First-principles data

hybrid DFT (HSE06) predicts that Sc4Sb2PS (space group P4/mmm, #123) has a DOS within ~0.2 eV of EF of 0.229 states/eV per atom, a VRH shear modulus G of 54.69 GPa, an isotropic Young's modulus in the Voigt–Reuss–Hill (VRH) scheme of 135.0 GPa, a C11 of 194.3 GPa, a C12 of 28.40 GPa and a C13 of 30.82 GPa.
MACE-MPA-0 (machine-learned potential) predicts that Rb2KAs (space group P63/mmc, #194) has a heat of formation of -0.29 eV/atom.
EAM (force field) gives FePd3Au (space group Cmcm, #63) a min. optical phonon freq. at Γ (imag. as negative) of 69.96 cm^-1.
DFT-PBEsol gives CeWO4 (space group C2/c, #15) a calculated band gap of 0.00 eV.